First-principles data

With r²SCAN+rVV10, we obtain for CsPt2S3 [R-3m] a density of 6.80 g/cc, an energy relative to the most stable decomposition products of -51 meV atom⁻¹ and an energy of cohesion of 4.53 eV/atom.
Calculations on Li6AgCd2(10-11) [R-3m, #166] with r²SCAN yield a surface energy γ of 0.66 J/m2.
With r²SCAN, we obtain for Zn2GeSiP4 [I-4, #82] an average volume per atom of 19.4 Å^3/atom.
Calculations on CaB2C2 [I4/mcm, #140] with HSE06 yield a net magnetic moment μ of 0.00 Bohr magnetons per atom.
Calculations on Ba2Sr(CO3)3 [P63mc] with r²SCAN yield a compression modulus of 50 GPa.
With r²SCAN, we obtain for Ti2Ni2Be15 [R-3m, #166] a density of 3.37 g/cc, an energy relative to the most stable decomposition products of 23 meV atom⁻¹, an energy of cohesion of 4.24 eV/atom and a density of states at the Fermi level of 0.32 per eV per atom.
With r²SCAN, we obtain for Hf2ZrSi2 [P4/mbm, #127] an average volume per atom of 18.2 Å^3/atom.
Calculations on PrCo2In [Pmma, #51] (double counting: fixed, bands: pbesol, kelvin: 600) with PBEsol+DMFT at 600 K with a fixed double counting (remark: 4f levels left out) yield a magnetic-ion character at the poorer band edge in DMFT, set to 0 if gapless or if a wide band determines the gap of 0.00 %.
With r²SCAN, we obtain for orthoferrite samarium ferrite(001) [Pnma, #62] a surface energy γ of 1.39 J/m2.
With r²SCAN+U, we obtain for Co3(C2O4)(SeO3)2 [C2/m, #12] a G-modulus of 29 GPa and a Young modulus of 76 GPa.
Calculations on Na2ZnGeO4 [Pc, #7] with HSE06 yield a calculated band gap of 4.56 eV.
Calculations on TiCuSiAs [P4/nmm, #129] with optB86b-vdW yield an average volume per atom of 14.5 Å^3/atom.
Calculations on Sn4S5 [C2/m, #12] with r²SCAN yield a compression modulus of 18 GPa.
With r²SCAN, we obtain for SrTeS3 [Pna21, #33] an average volume per atom of 27.5 Å^3/atom.
Calculations on SiP (silicon monophosphide) [R3m, #160] with r²SCAN yield an E_form of -0.18 eV/atom. As measured, SiP (Cmc21) has a formation enthalpy of -61.9 kJ/mol (298 K).
Calculations on Hf2Ti2C3 [C2/m, #12] with PBEsol+DMFT at 600 K with a fixed double counting, paramagnetic yield a DMFT gap in the paramagnetic phase of 0.0 eV, a mass renormalisation factor within DMFT of 1.10, a coefficient of the T-linear electronic heat capacity per formula unit in DMFT of 6.7 mJ/(mol K²), a largest DMFT instantaneous on-site magnetic moment (z component) of 1.52 Bohr magnetons and a largest screened local moment along one axis from paramagnetic DMFT of 0.10 Bohr magnetons.